Simulation summary

Cs2MoOF5 (I4mm) | mBJ | net magnetic moment 0.1 μB per atom
Mo3Rh2Co (P-6m2) | DFT-LDA | net magnetic moment 0.1 μB per atom
Mn2FeCoAl8 (I4/mmm) | WC | net magnetic moment 0.2 μB per atom
CuC2N2Se2 (P-1), using the CuC2N2S2 cell parameters | DFT (PBEsol) | net magnetic moment 0.1 μB per atom
Ag2NiO2 (R-3m) | HISS (remark: doubtful: it relaxed to a cell whose proportions differ from the given one's by over 8%) | net magnetic moment 0.3 μB per atom
Rh3NiGa2 (P-3m1), +1.5% shear strain between [0001] and [11-20] | HISS | net magnetic moment 0.3 μB per atom
Co2Fe (C2/c) | DFT (PBEsol) | net magnetic moment 1.9 μB per atom
CuMg2As2O8 (P-1) | r2SCAN meta-GGA | net magnetic moment 0.1 μB per atom
CoNi3S4 (P-43m) | optB88-vdW+SOC | net magnetic moment 0.2 μB per atom
Zr3Co6AlIn2 (Immm) | DFT (PBEsol) | net magnetic moment 0.3 μB per atom
Cu2MnSiSe4 (I-42m), +1.6% equibiaxial strain in (001), other strain components zero | r²SCAN+rVV10 | net magnetic moment 0.6 μB per atom
VZr2Se5S (Cm) | r2SCAN meta-GGA | net magnetic moment 0.1 μB per atom
CoNiAl2 (P4/mmm) | r²SCAN+SOC | net magnetic moment 0.3 μB per atom
RuPtO4 (Cmmm) | MS0 | net magnetic moment 0.2 μB per atom
FePtSi2 (P4/mmm) | r²SCAN+SOC | net magnetic moment 0.4 μB per atom
Mn2PtNi9 (P-3m1) | WC | net magnetic moment 1.0 μB per atom
CoCuAg8 (Cmmm) | r²SCAN+rVV10 (remark: not the ground state) | net magnetic moment 0.2 μB per atom
Ni2Cu3 (R-3m) | r2SCAN meta-GGA | net magnetic moment 0.1 μB per atom
SrIr2O6 (P-31m), sheared by +5.4% between the [11-20] and [1-100] axes | DFT (PBEsol) (remark: doubtful) | net magnetic moment 0.0 μB per atom
La2MnO4 (I4/mmm) | HSE06 hybrid DFT (remark: not the ground state) | net magnetic moment 0.7 μB per atom
TiCo2In (Fm-3m) | MS1 (remark: doubtful) | net magnetic moment 0.4 μB per atom
matlockite-type CeOBr | PBEsol+SOC | net magnetic moment 0.3 μB per atom
Ti2Au3 (C2/m) | DFT-LDA | net magnetic moment 0.1 μB per atom
CoRh7 (Fm-3m) | TM (remark: not the ground state) | net magnetic moment 0.4 μB per atom